## KTe₃V₃ in P1̄, ion: H, by: interstitial, charge: 0, directions: 1
a learned potential (on structures that it relaxed and DFT didn't) results
activation energy for interstitial hydrogen migration along the most favourable pathway in a charge-neutral cell (machine-learning interatomic potential): 0.76 eV